According to ωB97M-V with measured sublimation enthalpies, WBr₅(g) + 5/2 HCHO(g) → W(s) + 5/2 CO(g) + 5 HBr(g) (remark: this method missed its lab check) has a reaction enthalpy at 298 K of -0.14 eV.